Computed values

r2SCAN+rVV10 gives the (100) surface of MoSi15F64 (P-43m) a surface energy per unit area of 0.12 J/m2.

DFT-r2SCAN predicts that the (10-3) face of In$_3$Rh$_7$ (P2$_1$/m, No. 11) has a surface energy per unit area of 1.61 J/m2.

DFT-r2SCAN gives the (110) surface of Fe5Ni3 (Cmmm) a surface energy per unit area of 2.48 J/m2.

r2SCAN+rVV10 gives the (001) face of Hg$_5$Se (C2/m, No. 12) a surface energy per unit area of 0.39 J/m2.

DFT-r2SCAN gives the (21-30) face of Mg$_5$Sr (P6/mmm, No. 191) a surface energy per unit area of 0.74 J/m2.

DFT-r2SCAN predicts that the (100) surface of Ag16Cu8PdO4(PO4)7 (P1) (remark: perhaps lowered by a distortion) has a surface energy per unit area of 0.45 J/m2.

r2SCAN+rVV10 predicts that the (110) face of orthorhombic MgN$_2$Sn (remark: may be polar) has a surface energy per unit area of 2.01 J/m2.

DFT-r2SCAN predicts that the (102) face of ThCr2Si2-type As$_2$BaNi$_2$ (non-spin-polarized) has a surface energy per unit area of 0.69 J/m2.

DFT-r2SCAN gives the (0001) face of CSbTi$_2$ (P6$_3$/mmc, No. 194) a surface energy per unit area of 1.11 J/m2.

DFT-r2SCAN predicts that the (121) face of B$_2$Gd$_3$N$_4$ (Immm, No. 71) has a surface energy per unit area of 1.41 J/m2.

DFT-PBEsol gives the (10-11) face of AsCHf$_2$ (P6$_3$/mmc, No. 194) a surface energy per unit area of 1.95 J/m2.

DFT-r2SCAN gives the (114) face of α-BMo a surface energy per unit area of 3.06 J/m2.